compound  symmetry  case  theory  remark  V/N [Å³ per atom]
TiWO<sub>5</sub>  I4mm, No. 107  -  DFT (PBE)  -  17.5
Li2NaGa2  I4/mmm  -  DFT (PBE)  -  22.0
NaSnP  P6<sub>3</sub>mc, No. 186  -  PET-MAD-S 1.6 (machine-learned potential)  -  25.2
MgZrSb<sub>2</sub>  R-3m, No. 166  -  DFT (PBE)  -  26.6
MnZnTe<sub>2</sub>  P-3m1, No. 164  -  DFT (PBE)  not the ground state  24.3
VCr3Si4  R3  +2.4% biaxial strain in the (0001) plane  PET-OMat-S (machine-learned potential)  -  12.8
GaSbP6  R3m  +1% biaxial strain in the (0001) plane  DFT (PBEsol)  -  18.9
TaW<sub>2</sub>  I4/mmm, No. 139  -  EAM (force field)  -  16.4
MgMnF<sub>4</sub>  Cmmm, No. 65  -  PET-OMat-S (machine-learned potential)  -  12.6
Ca4AsSbO  I4mm  -  MACE-MPA-0 (machine-learned potential)  -  25.0
ZrVN<sub>2</sub>  R-3m, No. 166  at 2 GPa  r2SCAN meta-GGA  -  10.3
Au<sub>2</sub>ZnSiSe<sub>4</sub>  I-4, No. 82  -  r2SCAN meta-GGA  -  23.7